DFT results

Within transition-state theory on r2SCAN+rVV10, a single Ru adatom on the Cu(100) surface whose outermost layer is one-quarter Pd (remark: not checked against measurements; the added element's arrangement is assumed; the prefactor is assumed, and may be tenfold off) is found to have an exchange rate per path with a surface atom at 25 °C of 0.16 s⁻¹, an exchange rate per path with a surface atom at 100 °C of 82 s⁻¹, an exchange rate per path with a surface atom at 250 °C of 99000 s⁻¹ and an exchange rate per path with a surface atom at 400 °C of 5e+06 s⁻¹.